DFT results

[Bi(NO3)(H2O)7]²⁺ complex in water, square antiprismatic, singlet, ligand bound by 1 O; ligand, in any protonation state: nitrate
functional: B3LYP-D4/C-PCM with 12 explicit outer waters
remark: a species often fell apart among outer waters
mean coordination bond length ⟨Bi–O_lig⟩: 2.885 Å
mean bismuth–oxygen distance for inner-sphere water ligands: 2.510 Å
total number of HBs donated to the outer solvating waters: 12
number of solute–outer water hydrogen bonds with the solute as acceptor: 8